DFT results

Task: estimate the HSE06 result for near-interface V_Al, SiO2 on the polar faces of Al0.25Ga0.75N (depth 5.8 Å into Al0.25Ga0.75N from interface 1 (metal-face Al0.25Ga0.75N(0001)/SiO2 interface), bonded to 4 N) (remark: one site in one model; shallow levels aren't counted; the defect moves or rebonds away from this site).
Answer: charge state with minimum formation energy at the Al0.25Ga0.75N VBM 4 e and q(EF = E_CBM), Al0.25Ga0.75N -3 e